Q: What does r2SCAN molecular dynamics give for the recoil ejection of GeF2 from the surface of p(2×2)-reconstructed Ge(100) slab (initially adsorbate-free, tilted dimers) with HF added at an areal density of 6.3 nm⁻² (T = 0 K, supercell area 1.28 nm², one trajectory following a 3.928 eV outward normal recoil of the whole GeF2 species, with its Ge atom 3.38 Å deeper than the topmost atom and 2 Ge–Ge bonds to the surface)?
A: The attractive force drawing GeF2 back to the surface after 391.3 fs is 0.07 eV/Å, the attractive force drawing GeF2 back to the surface after 470.8 fs is 0.11 eV/Å and the attractive force drawing GeF2 back to the surface after 557.8 fs is 0.04 eV/Å.